Computed values

clean ZrN(100), etch step CF4(g) → CF3 (on 2 Zr) + F (on 1 Zr) (CF4 breaking its C-F bond), cell area 1.36 nm²
functional: RPBE//r2SCAN+rVV10
remark: not checked against measurements; its electronic state is in doubt
ΔE<sub>ads</sub> before reaction (negative if bound): 0.22 eV
ΔE<sub>rxn</sub> (separated reactants → product): -2.87 eV

α-cristobalite SiO2(101) with 4.9 single silanols per nm², reaction Mg-O-H* + Sn(NMe2)4 → Mg-O-Sn(NMe2)3* + HNMe2 (next cycle's ligand exchange; following O-H* + MgCp2 → O-Mg(C5H5)* + CpH and then O-Mg(C5H5)* + H2O → O-Mg(OH)* + CpH; the grafted Mg is bonded to two O and one OH of the surface), 1.63 nm² cell
functional: rev-vdW-DF2//r2SCAN+rVV10
remark: not checked against measurements; includes a rearrangement of the surface; the reference surface relaxed to a lower form; the starting fragment isn't quite the equation's
ΔE<sub>ads</sub> of the pre-reaction complex (negative when bound): -1.88 eV

H-terminated Si(001)-(2×1) stepped surface whose SB step edges are not rebonded, reaction SnH4(g) + H* → SnH3* + H2(g) (exchange with a surface group; the molecule's Sn atom gives one of its own H atoms to the leaving group, and takes the surface's) at a surface Si atom at a step's edge, surface supercell of 4.73 nm²
functional: HSE06-D3(BJ)//r2SCAN+rVV10
remark: not checked against measurements
adsorption energy of the reactant before it reacts (negative values mean binding): -0.35 eV
reaction energy from separated reactants to separated products: -0.50 eV
reaction energy from separated reactants to adsorbed products, before desorption: -0.57 eV
energy needed to release the adsorbed product into the gas phase: 0.08 eV

Ge(001)-(2×1) with all other surface sites capped by H, reaction GeH3CH3(g) → GeH2CH3* + H* (dissociative adsorption) at the two atoms of one dimer (bare Ge and bare Ge), surface supercell of 2.56 nm²
functional: HSE06-D3(BJ)//r2SCAN+rVV10
remark: not checked against measurements
adsorption energy of the reactant before it reacts (negative values mean binding): -0.65 eV
reaction energy ΔE, separated reactants → product: -2.00 eV

hydroxylated bixbyite In2O3(111), with 3.4 bridging OH per nm², reaction OH* + H2S → SH* + H2O (surface group's replacement), 1.78 nm² cell
functional: ωB97M-V//r2SCAN+rVV10
remark: not checked against measurements
adsorption energy of the reactant before it reacts (negative values mean binding): -0.56 eV

H-covered Ge(001)-2×1, reaction SnCl4(g) + H* → SnCl3* + HCl(g) (exchange with a surface group; the two bonds swap partners) at a surface Sn atom next to Ge, 2.56 nm² cell
functional: HSE06-D3(BJ)//r2SCAN+rVV10 with a ωB97M-V cluster correction
remark: not checked against measurements
adsorption energy of the reactant before it reacts (negative values mean binding): -0.59 eV
reaction energy from separated reactants to separated products: -0.80 eV
reaction energy from separated reactants to adsorbed products, before desorption: -1.00 eV
energy needed to release the adsorbed product into the gas phase: 0.20 eV

bare wurtzite ZnO(10-10), reaction H2O → OH* + H* (dissociative adsorption), simulation cell of area 1.34 nm²
functional: RPBE//r2SCAN+rVV10
remark: not checked against measurements
ΔE<sub>ads</sub> of the pre-reaction complex (negative when bound): -0.73 eV
product energy relative to the isolated reactants: -0.85 eV

otherwise H-saturated diamond(001)-2×1 slab, reaction H(g) + CH3* → CH4(g) (abstraction by a radical) at a surface C atom, co-adsorbed H on an adjacent C, slab supercell with 1.01 nm² surface area per side
functional: HSE06-D3(BJ)//r2SCAN+rVV10
remark: not checked against measurements
adsorption energy of the reactant before it reacts (negative values mean binding): 0.00 eV
reaction energy from separated reactants to separated products: -0.72 eV
reaction energy from separated reactants to adsorbed products, before desorption: -0.85 eV
energy needed to release the adsorbed product into the gas phase: 0.13 eV

monoclinic HfO<sub>2</sub>(-111) with hydroxyl coverages of 2.3 OH/nm² (terminal) and 2.3 OH/nm² (bridging), reaction O-H* + NiCp2 → O-Ni(C5H5)* + CpH (first ligand exchange), surface supercell of 1.31 nm²
functional: rev-vdW-DF2//r2SCAN+rVV10
remark: not checked against measurements
adsorption energy of the reactant before it reacts (negative values mean binding): -0.71 eV
E<sub>rxn</sub> at the most stable site found (separated products vs. separated reactants): -0.23 eV
reaction energy from separated reactants to adsorbed products, before desorption: -0.51 eV

clean GaN(10-10), reaction C3H8(g) → CH(CH3)2* + H* (dissociative adsorption; CH(CH3)2 goes to the Ga atom and H to the N atom) at two top atoms that face each other across a trough (bare Ga and bare N), 1.32 nm² cell
functional: ωB97M-V//r2SCAN+rVV10
remark: not checked against measurements
adsorption energy of the reactant before it reacts (negative values mean binding): -0.53 eV
reaction energy ΔE, separated reactants → product: -1.18 eV

3C-SiC(001)-2x1, H-covered except at the site, reaction SiHCl3(g) → SiCl3* + H* (dissociative adsorption) at the two atoms of one dimer (bare Si and bare Si), surface supercell of 1.52 nm²
functional: r2SCAN+rVV10
remark: not checked against measurements
adsorption energy of the reactant before it reacts (negative values mean binding): -0.51 eV
reaction energy ΔE, separated reactants → product: -2.91 eV

hydroxylated TiO<sub>2</sub> (anatase) (001), 4.7 terminal OH/nm^2, reaction O-H* + Si2Cl6 → O-Si(SiCl3)Cl2* + HCl (first ligand exchange; SiCl3 = trichlorosilyl), surface supercell of 1.28 nm²
functional: rev-vdW-DF2//r2SCAN+rVV10
remark: not checked against measurements; a more strongly bound state lies off this path
adsorption energy of the reactant before it reacts (negative values mean binding): -0.48 eV